Task: estimate the DFT (PBEsol) result for As1 Cd1 Ge1 P1 in Pc, #7 (remark: doubtful: the gap is so narrow that the bands may be inverted).
Answer: hole effective mass mh* harmonically averaged over directions 0.058 mₑ

Task: estimate the rev-vdW-DF2 result for O4 Pt1 Si2 in P21/c, #14.
Answer: hole effective mass mh* harmonically averaged over directions 0.633 mₑ

Task: estimate the optB88-vdW result for C10H6O6 in C2/c, #15 (at p = 1.5 GPa) (remark: doubtful).
Answer: hole effective mass mh* harmonically averaged over directions 2.465 mₑ

Q: What does MS1 give for S8 W2 Zr1 in P-3m1, #164?
A: The hole effective mass mh* harmonically averaged over directions is 0.747 mₑ.

Q: What does r²SCAN+D3(BJ)-ATM give for C2H6Hg in P21/c (remark: doubtful)?
A: The hole effective mass mh* harmonically averaged over directions is 2.203 mₑ.

Task: estimate the LAK result for Mg2 O6 Sb1 Sc1 in R3, #146.
Answer: hole effective mass mh* harmonically averaged over directions 2.683 mₑ

Task: estimate the r2SCAN meta-GGA result for kyanite (Al2SiO5) in P-1, #2 (+3% strain along [010], no Poisson relaxation).
Answer: hole effective mass mh* harmonically averaged over directions 2.894 mₑ and applied uniaxial stress (σ > 0 for tension) 10.77 GPa

Q: What does DFT (PBEsol) give for B2 In2 N5 Sc1 in R3m, #160 (remark: doubtful)?
A: The hole effective mass mh* harmonically averaged over directions is 0.540 mₑ.

Q: What does DFT (PBEsol) give for Cd2 Pb3 S5 in I4/mmm, #139 (ε_biax = +1.5% in the (100) plane) (remark: doubtful: the gap is so narrow that the bands may be inverted)?
A: The hole effective mass mh* harmonically averaged over directions is 0.216 mₑ.

Task: estimate the r²SCAN+D3(BJ) result for CH8N4O4S in P-1, #2 (at p = 2 GPa) (remark: doubtful).
Answer: hole effective mass mh* harmonically averaged over directions 4.912 mₑ

Q: What does mTASK give for Al1 In1 Mg1 Te4 in I-4, #82?
A: The hole effective mass mh* harmonically averaged over directions is 0.422 mₑ.

Task: estimate the r2SCAN meta-GGA result for Hf1 O8 Sn3 in C222, #21 (remark: doubtful: two programs disagree under PBEsol).
Answer: hole effective mass mh* harmonically averaged over directions 2.665 mₑ